{"compound": "reaction Ir(MeCp)(cod)* → Ir(cyclo[CCH2CH2CHCHCH2CH2CH])(MeCp)* + H* on Ir(111) precovered with 5.0 O per nm²", "system": "1.61 nm² cell, cod: 1,5-cyclooctadiene", "method": "optB88-vdW//rev-vdW-DF2", "remark": "the same calculation in rev-vdW-DF2 missed its lab check on clean surfaces' barriers; the clean surface's cell may differ in width; the clean surface's value is doubtful", "ΔE_TS relative to the clean surface (gas-phase reference for both) [eV]": 0.16}
{"compound": "the reaction CH3OH* → CH2OH* + H* on Rh(111) precovered with 1.3 acac per nm²", "system": "1.57 nm² cell, acac: acetylacetonate", "method": "optB88-vdW//rev-vdW-DF2", "remark": "the same calculation in rev-vdW-DF2 missed its lab check on clean surfaces' barriers; the clean surface's cell may differ in width", "ΔE_TS relative to the clean surface (gas-phase reference for both) [eV]": -0.24}
{"compound": "reaction Ru(dmpd)2* → Ru(dmpd)* + dmpd* on Ru(0001) precovered with 1.3 dmpd per nm²", "system": "1.59 nm² cell, dmpd: 2,4-dimethylpentadienyl", "method": "r2SCAN+rVV10//rev-vdW-DF2", "remark": "the same calculation in rev-vdW-DF2 missed its lab check on clean surfaces' barriers; the clean surface's value is doubtful; the clean surface was searched harder than the layer; the saddle is mainly another motion than the bond's breaking; it binds differently on the clean surface", "ΔE_TS relative to the clean surface (gas-phase reference for both) [eV]": 1.44}